First-principles data

formula; space group; functional; remark; result
Ca2PaS4; Pbam; HSE06; -; theoretical direct band gap 2.10 eV
V4SiSe4S4; F-43m; r2SCAN; -; "bulk modulus divided by modulus of rigidity 1.35; longitudinal speed of sound 4.97 km s⁻¹; shear-wave speed cs 3.03 km s⁻¹; average speed of sound 3.35 km s⁻¹; Debye temperature 369 K; minimum lattice thermal conductivity 0.84 W/mK"
Ti2V2Zn; I4/mmm; r2SCAN; With all its spins parallel, the crystal lies 18 meV per spin above this order in r2SCAN, which is far less than in the model. So its spins don't follow the model, and none of these values can be relied on; TCW -575 K
cesium zirconium phosphate (CsZr2(PO4)3); R-3c; r2SCAN; -; "nearest-neighbour bond length d(P–O) 1.53 angstrom; nearest-neighbour bond length d(Zr–O) 2.08 angstrom; nearest-neighbour bond length d(Cs–O) 3.09 angstrom"
Mo2Pd3Pt; Pmm2; r2SCAN; -; "imaginary part of the interband dielectric function at 0.5 eV 48; imaginary part of the interband dielectric function at 0.75 eV 47; imaginary part of the interband dielectric function at 1 eV 56; imaginary part of the interband dielectric function at 1.25 eV 44; imaginary part of the interband dielectric function at 1.5 eV 35; imaginary part of the interband dielectric function at 2 eV 32"
SnB5O7F3; Cmc21; r2SCAN; -; "average QTAIM atomic volume of Sn 19.1 Å3; average QTAIM atomic volume of B 1.3 Å3; average QTAIM atomic volume of O 14.7 Å3; average QTAIM atomic volume of F 15.3 Å3"
MgHf5; P-62m; r2SCAN; -; "total DOS at the Fermi energy calculated with SOC 0.67 per eV per atom; cohesive energy per atom with spin-orbit coupling (SOC) 5.23 eV atom⁻¹"
YbIrSn; P-62m; r2SCAN; -; ΔEf -0.76 eV atom⁻¹
lanthanum disulfide (LaS2); Pnma; r2SCAN; -; "average net Bader charge per La atom 1.92 e; average net Bader charge per S atom -0.96 e"
Na3Ti2VTe6; C2/m; r²SCAN+rVV10; -; "effective density of states in the valence band at room temperature 6.5e+19 cm^-3; ΔE to next VB (same spin) 0.02 eV; energy offset to the valence-band maximum of the other spin channel 0.06 eV"
K2Ag2PuS4; C2/m; r2SCAN; -; ΔEf -1.23 eV atom⁻¹
Sc5Au4Sn; P4/mmm; r2SCAN; -; "per-atom electron population of the occupied Sc(3d) states 1.9; band center ε_3d − EF of occupied Sc states -2.36 eV; per-atom electron population of the occupied Au(5d) states 9.6; band center ε_5d − EF of occupied Au states -5.25 eV; per-atom electron population of the occupied Sn(5s) states 1.5; band center ε_5s − EF of occupied Sn states -7.87 eV"
Ba2NbO3N; Immm; r2SCAN; -; "per-atom electron population of the occupied N(2p) states 4.3; occupied N 2p band center relative to the valence band maximum -1.73 eV"
Ba4PN; P2/m; r²SCAN+rVV10; -; "Vzz at the P nucleus 1.56 ×10²¹ V/m²; asymmetry parameter of the electric field gradient at P 0.89; Vzz at the N nucleus -0.61 ×10²¹ V/m²; asymmetry parameter of the electric field gradient at N 0.72; N NQCC (absolute value) 0.302 MHz; highest N NQR frequency 0.280 MHz"
silver aluminum selenide (AgAlSe2); P42/m; r²SCAN+rVV10; -; "Vzz at the Ag nucleus -20.1 ×10²¹ V/m²; asymmetry parameter of the electric field gradient at Ag 0.23; Vzz at the Al nucleus -0.51 ×10²¹ V/m²; asymmetry parameter of the electric field gradient at Al 0.00; Al NQCC (absolute value) 1.80 MHz; highest Al NQR frequency 0.540 MHz"
Sr2CuUO6; C2/m; r2SCAN; -; "hole effective mass along c 1.6 m_e; hole effective mass along b 1.9 m_e"
La2NiPd3As4; P-4m2; HSE06; -; theoretical Eg 0.00 eV
Ca8Mg2Cu; C2/m; r2SCAN; -; "volume-specific absorption cross-section σ_abs/V of a small sphere in H₂O (400–700 nm) 59 μm²/μm³; volume-specific absorption cross-section σ_abs/V of a small sphere in H₂O (700–1350 nm) 5.6 μm²/μm³"
K2UGeO6; P42/m; HSE06; -; theoretical Eg 4.31 eV
KLaTe2; R-3m; r²SCAN + spin-orbit coupling; -; "valence-band spin-orbit splitting ΔSO 0.79 eV; valence-band spin splitting 0.00 meV; valence-band spin-splitting constant 0.00 eV Å; spin splitting of the conduction band 0.00 meV; spin-splitting strength α in the conduction band 0.00 eV Å"
RbTlBr4; Pnna; r²SCAN+rVV10; -; "E above hull 1 meV/atom; crystal binding energy relative to isolated atoms 2.60 eV atom⁻¹; D_calc 4.56 g/cm^3; formation energy E_f calculated with spin–orbit coupling (SOC) -1.076 eV atom⁻¹"
YAg2Ga2; P4/nmm; r2SCAN; -; "reflectance (λ = 450 nm) 47 %; reflectance (λ = 550 nm) 54 %; reflectance (λ = 633 nm) 61 %; reflectance (λ = 650 nm) 62 %"
SrIrAs; P213; r2SCAN; -; "average net Bader charge per Sr atom 1.41 e; average net Bader charge per Ir atom -1.04 e; average net Bader charge per As atom -0.38 e"
NaGaMo2O8; C2/c; r2SCAN; -; "average QTAIM atomic volume of Na 9.0 Å3; average QTAIM atomic volume of Ga 6.8 Å3; average QTAIM atomic volume of Mo 10.9 Å3; average QTAIM atomic volume of O 16.7 Å3"
La12ScAl3; P4/mmm; r2SCAN; -; "real part of the dielectric constant at a wavelength of 633 nm -16; dielectric loss factor ε″ at 633 nm wavelength 27"
KCaAcBr6; P-31c; r²SCAN+rVV10; -; theoretical Eg^dir (with SOC) 5.12 eV
EuV2Al20; Fd-3m; r2SCAN; -; "nearest-neighbour bond length d(V–Al) 2.56 angstrom; shortest Al–Al bond length 2.68 angstrom; nearest-neighbour bond length d(Eu–Al) 3.12 angstrom"
ZrCoP; P63/mmc; r2SCAN; -; "per-atom electron population of the occupied Zr(4d) states 3.1; band center ε_4d − EF of occupied Zr states -2.70 eV; per-atom electron population of the occupied Co(3d) states 8.0; band center ε_3d − EF of occupied Co states -1.91 eV; per-atom electron population of the occupied P(3p) states 3.8; band center ε_3p − EF of occupied P states -4.63 eV"
Nb2AsP; Imm2; r2SCAN; -; "reflectance (λ = 450 nm) 46 %; reflectance (λ = 550 nm) 49 %; reflectance (λ = 633 nm) 51 %; reflectance (λ = 650 nm) 51 %"
CuSe3O9; Cc; HSE06; -; theoretical direct band gap 3.87 eV
LaSc2Ru; P4/mmm; r2SCAN; -; "bandwidth of hyperbolic dispersion 0.00 eV; average interband ε₂ between 800 and 2500 nm 37"
SrAlIO6; P-31c; r2SCAN; -; "per-atom electron population of the occupied Al(3p) states 0.7; occupied Al 3p band center relative to the valence band maximum -3.49 eV; per-atom electron population of the occupied I(5p) states 1.5; occupied I 5p band center relative to the valence band maximum -5.58 eV; per-atom electron population of the occupied O(2p) states 5.0; occupied O 2p band center relative to the valence band maximum -1.90 eV"